DFT results

Within non-spin-polarized r2SCAN+rVV10//rev-vdW-DF2, the reaction SiClF2* → SiF2* + Cl* on Mo5Si3(110) (remark: the same calculation in rev-vdW-DF2 missed its lab check; these minima needn't be the lowest) is found to have a forward energy barrier measured from the nearest reactant-side minimum along the reaction path of 0.371 eV and a reverse activation barrier from the local minimum immediately after the transition state of 0.328 eV.

Within hybrid DFT (HSE06), Ge on Si's site near the interface of pseudomorphic Si0.75Ge0.25 on Si(001) (3.4 Å into Si from interface 1, 4-fold Si-coordinated site) (remark: one site in one model; shallow levels aren't counted) is found to have a charge state stable throughout the band gap of Si0.75Ge0.25 of 0.00 e.

One impact of a neutral 25 eV Kr atom on isolated h-BN monolayer (incident along the normal, aimed at a point 0.1 Å from the highest B atom, on a line that passes 0.10 Å from B at the top and 1.38 Å from N at the top, slab at 0 K, at the moment of the greatest force on the projectile) was studied in r2SCAN molecular dynamics (remark: one trajectory, not a mean), where its total force on the impinging particle equals 23.2 eV/Å, its rNN(projectile–B) equals 1.63 Å, its projectile depth coordinate measured from the host's highest atom (positive into the solid) equals -1.37 Å and its kinetic energy carried by the projectile equals 11.48 eV.

Within HSE06 on r2SCAN geometries, Zn-doped 3C-SiC (F-43m) with 3.12% of the Si sites substituted (1.5×10²¹ cm⁻³) (neutral dopants arranged periodically, fixed undoped r2SCAN cell, without spin-orbit interaction) (remark: not checked against measurements; its carriers are neither clearly free nor bound; the valence band edge is ill-defined) is found to have a calculated average energy of the lowest minority-spin dopant band in the gap above the VB edge of 0.31 eV, a calculated bottom of the lowest minority-spin impurity band in the gap, above the valence band edge of 0.22 eV, a calculated upper edge of the lowest impurity band for minority spin in the forbidden gap relative to the valence-band top of 0.94 eV, an occupancy of the lowest minority-spin impurity band in the band gap of 100 %, a fraction on Zn of the lowest minority-spin impurity band in the gap of 19 % and a fraction of the lowest minority-spin in-gap impurity band localized on the neighbors of Zn of 44 %.

Within r2SCAN molecular dynamics, the recoil ejection of AlF from the surface of (111) surface of aluminum, initially bare, with 4.8 fluorine atoms added per square nanometer (whole AlF group kicked away from the surface along its normal, ligands shared with neighbours included, 8 Al-Al and 1 F-Al surface bonds, Al 4.36 Å below the topmost atom, 0.83 nm² slab cell at 0 K, single trajectory, 5.486 eV recoil) is found to have a ΔPE at 12.57 fs of 0.76 eV, a ΔPE at 25 fs of 1.85 eV, a ΔPE at 38.59 fs of 2.42 eV, a ΔPE at 59.81 fs of 2.87 eV, a ΔPE at 88.81 fs of 4.02 eV and a ΔPE at 118.23 fs of 4.37 eV.

The etch step (*N)SiF3 + HF(g) → *NH + SiF4(g) (HF breaking the last Si-N back bond; once the site has reacted with 2 HF; the site also has a dative bond) on β-Si3N4(0001) surface with 6.0 NH2 and 6.0 NH groups per nm² (1.50 nm² surface cell) was studied in RPBE//r2SCAN+rVV10 (remark: not checked against measurements; other bonds change too; the by-product is still bonded; the reference surface relaxed to a lower form), where its E(adsorbed products) − E(separated reactants) equals -1.14 eV and its desorption energy (E_des) of the gas-phase product equals -0.11 eV.

An H atom (of a hydroxyl; nearest O at 0.972 and 2.15 Å; its O has Zn at 1.90 Å (which has 4 O), In at 2.14 Å (5 O)) at interstitial H (charge +1; as a hydroxyl; nearest metals Zn at 2.5 Å, In at 2.7 Å, Zn at 3.0 Å, Zn at 3.1 Å and Ga at 3.4 Å) in amorphous InGaZnO4 of low density (5.24 g/cm³) was studied in DFT (r2SCAN) (remark: such values missed their lab check, which had only other elements; a learned potential made the glass; includes a lasting rearrangement of the glass), where its ²H quadrupole coupling constant C_Q equals 0.277 MHz and its asymmetry parameter of the nuclear quadrupole interaction equals 0.09.

InGaZnO4 (space group R3m) with 4% Zr substitution on the In sublattice (4.9×10²⁰ cm⁻³) (gallium and zinc occupying different crystal layers, neutral dopant superlattice, r2SCAN cell parameters of the undoped host, SOC excluded) was studied in TASK on r2SCAN geometries (remark: not checked against measurements), where its first moment of the lowest Zr d conduction-band level above the VBM equals 4.84 eV, its bottom of the lowest-lying zirconium d band within the conduction band, with respect to the VBM equals 4.64 eV, its maximum energy of the lowest Zr d-derived band within the conduction band above E_VBM equals 5.05 eV, its filling of the lowest Zr d level in the conduction band equals 0.0 % and its Zr weight of the lowest Zr d level in the conduction band equals 55 %.

Within HSE06 + transition-state theory with a kT/h prefactor, a Ga DB (Sb_2O back-bonded) near Al2O3/GaSb(001) with Ga termination (0.2 Å into the GaSb from interface 1, the upper cation-terminated (001) face of GaSb against Al2O3, total charge 0, reaction: Ga• + H2O → Ga-OH + H) (remark: one path at one site in one model; the released atom ends up bonded, not free; more than one step, with one saddle converged; the products have a lower arrangement; not checked against measurements) is found to have a log10(k_rev/s⁻¹) with zero-point energy correction at 125 °C of 2.1 and a log10(k_rev/s⁻¹) with zero-point energy correction at 400 °C of 6.8.

Within HSE06 (partly with r2SCAN force constants) + T-matrix and Boltzmann transport, As-site Ge (Ge_{As}) in zinc-blende aluminum arsenide (defect conc. 1E20/cm3, q = +1, 2 unpaired e⁻, excl. free-carrier scattering) (remark: the same calculation in r2SCAN missed its lab check on dopants that give free carriers; leaves out scattering by the defect's spin or reorientation; rough, as its electronic state depends on the k-points) is found to have a LTC at room temperature with the defect modelled solely by its mass difference ΔM of 99.8 W/(m·K).

Within r2SCAN+rVV10, Mo-site Ba (Ba_{Mo}) in 2H-molybdenum diselenide is found to have a dNN(Ba–Se) at q = +1 of 2.81 Å and an off-centre displacement of the Ba atom at charge +1 of 0.68 Å.

Within r2SCAN on HSE06 geometries, Ga-site Pb (Pb_{Ga}) in β-gallium oxide (net charge 0, electron spin 1/2, host Ga site with 6 bonds to O averaging 2.00 Å, symmetry close to Cs) (remark: this charge is never the stable one) is found to have a net unpaired spin on all gallium atoms combined of 0.03 electrons, a net unpaired spin on all oxygen atoms combined of 0.69 electrons and a net unpaired spin on all lead atoms combined of 0.28 electrons.

A surface O atom (bonded to 3 W, and to Si of the adsorbate; 0.2 Å above the adsorbate-free surface's top heavy atom) beside reacted SiMe3Cl (split into C3H9Si (on O) and Cl (on W)) on W(110), with half a layer of O in threefold hollows (2×1) (coverage 0.88 per nm²) was studied in r2SCAN+rVV10 (remark: other products may be lower), where its minimum bond distance r_min(O–W) equals 2.11 Å, its maximum bond distance r_max(O–W) equals 2.26 Å and its length of the O-Si bond to the adsorbed species equals 1.73 Å.

wurtzite AlN with 12.5% Sr and 12.5% Sn on the cation sublattice (zero stress, one Al36Sr6Sn6N48 SQS supercell, coherent switching path through the planar layered-hexagonal structure) was studied in DFT (LDA) (remark: the same calculation in r2SCAN+rVV10 missed its lab check; real films switch at far lower fields), where its intrinsic coercive field from max. dE/dP along the path, forward switching equals 37.6 MV/cm and its intrinsic coercive field from the maximum slope of the switching path, backward equals 39.2 MV/cm.

The ligand transfer F* + BBr3 → Br* + BFBr2, which hands Br to a top Al atom (originally bonded to 2 O and 2 F) on fluorinated α-Al2O3(0001), with 10.2 F per nm² (1.37 nm² cell) was studied in r2SCAN+rVV10 (remark: the starting site has a lower form), where its ZPE contribution to the adsorption energy of the unreacted adsorbed state equals 0.01 eV and its ΔZPE of reaction (separated reactants → separated products) equals 0.01 eV.

Antisite Si on the C sublattice neighboring Si-site vanadium in 4H-silicon carbide (4H polytype, charge 0, spin 1/2, on the quasi-cubic site of C and the quasi-cubic site of Si, about C1 symmetry, nucleus: Si with 4 C at 1.86 to 1.94 Å, 2.67 Å from the atom with the most spin) was studied in PBEsol on HSE06 geometries (remark: the isotropic part lacks core polarization), where its A_iso(²⁹Si) equals -25.1 MHz and its anisotropic ²⁹Si hyperfine constant b (A∥ = a + 2b) equals -0.72 MHz.

Within r2SCAN on HSE06 geometries, Hf-site Si neighboring a vacancy on the O sublattice (Si_{Hf}–V_{O}) in ordered Hf0.5Zr0.5O2 (Pc) (polar orthorhombic phase, Hf and Zr in alternate (001) planes, charge -1, spin 1/2, on the O site with 2 Hf and 1 Zr at a mean 2.11 Å, about C1 symmetry, nucleus: O with 1 Si at 1.72 Å and 2 Zr at 2.09 to 2.22 Å, 1.72 Å from the atom with the most spin) (remark: in a test radical the isotropic part was over 25% off the all-electron value) is found to have a ¹⁷O A_iso of -10.9 MHz and an anisotropic part b of the ¹⁷O hyperfine interaction (A∥ = a_iso + 2b) of -3.76 MHz.

Within harmonic transition-state theory on RPBE//rev-vdW-DF2, the surface reaction SiH3Cl* → SiH3* + Cl* on the (111) face of NiSi with mixed Ni–Si termination and 1.9 preadsorbed OCH(CH3)CH2N(CH3)2 per nm² (1.54 nm² cell, dmap: 1-dimethylamino-2-propoxide) (remark: the layer has a lower arrangement that the search missed; the barrier may be too low, as DFT didn't follow the whole path; the reactant is unbound in this method, so this means little) is found to have a log10(kf/s⁻¹) at 200 °C of 9.9, a log10(kf/s⁻¹) at 300 °C of 10.3 and a log10(kf/s⁻¹) at 400 °C of 10.6.

Within r2SCAN ΔSCF, a Ga atom (with a share of the trapped electrons; neighbours O at 1.82, 1.86 and 2.05 Å; nearest metal In at 2.57 Å; 2.34 Å from the defect) at interstitial H (charge -1; as a hydroxyl; nearest metals Ga at 2.3 Å, Zn at 2.4 Å, Zn at 2.7 Å, In at 2.8 Å and Ga at 2.8 Å) in amorphous In-Ga-Zn oxide (In:Ga:Zn = 1:3:2) (remark: not checked against measurements; a learned potential made the glass; metals trap two of the electrons, and in HSE06 such forms are almost never as stable as charge +1; includes a lasting rearrangement of the glass; without the cell's charged background, about 0.2 eV higher per unit of positive charge) is found to have a ΔEB(Ga 2p) with respect to the pristine-film Ga average of -0.21 eV.

Within HISS, O interstitial (O_i) near the interface, m-HfO2(001) on a-SiO2 (depth of 5.5 Å in amorphous SiO2 from interface 1, 1 O neighbor(s) in charge state +2, 2 Si neighbor(s) in charge state -2) (remark: one site in one model; a metastable level in HSE06; includes a wider rearrangement of the stack; not converged with the cell's size; its depth differs with its charge; the same calculation in HSE06 missed its lab check) is found to have a (-1/-2) charge transition level above the VBM of monoclinic HfO2 of 1.21 eV.

W48N12O40 as a non-crystalline solid (liquid-quenched) was studied in DFT-PBEsol (remark: a learned potential made the glass), where its representative N-to-nearest-N distance equals 2.85 Å, its typical interatomic distance from nitrogen to the closest oxygen equals 2.62 Å, its typical interatomic distance from nitrogen to the closest tungsten equals 1.95 Å, its representative O-to-nearest-O distance equals 2.54 Å, its typical interatomic distance from oxygen to the closest tungsten equals 1.94 Å and its representative W-to-nearest-W distance equals 2.60 Å.

an orthorhombic (Pca2_1) Hf0.5Zr0.5O2(001) ferroelectric capacitor with W(110) electrodes at zero bias (8 cation planes thick, ordered alloy, bcc W strained to fit the film, abrupt single-domain model, polarization counted from cubic fluorite, with Hf in place of all the outermost cations at its top interface, at the top electrode) was studied in r2SCAN+rVV10 (remark: this method missed its lab check; includes any change in the interface's bonding), where its change in electron Schottky barrier height on polarization reversal (P away from minus toward the electrode) equals -0.49 eV and its effective screening length λ_eff equals -0.036 Å.

Within r2SCAN on r2SCAN+rVV10 geometries, 2H-MoTe2 (P63/mmc) with F on 1% of the Te sites (2.6×10²⁰ cm⁻³) (bulk layered crystal, periodic array of neutral dopants, at the undoped r2SCAN+rVV10 lattice, site symmetry m, no spin-orbit coupling) (remark: not checked against measurements; another form is close in energy, and other methods may prefer it) is found to have a F-projected weight of the conduction-band edge of 0.3 % and a difference in conduction band edge energy between spin channels (minority minus majority) of -0.001 eV.

Within DFT (r2SCAN), the (110) surface plane of BaSnO3 (barium stannate) (Pm-3m) (cubic perovskite structure, 17.5 Å slab, relaxed in the 1×1 cell, a cut that shares one atomic plane's atoms between the two sides, with O outermost on both sides, for the O atom 1.17 Å below the outermost atom) (remark: may depend on the slab's thickness) is found to have an outward displacement from the ideal bulk position of 0.01 Å, an in-plane shift Δr∥ from the bulk lattice site of 0.27 Å, a Bader charge of -1.35 e and a minimum O-Sn distance of 2.094 Å.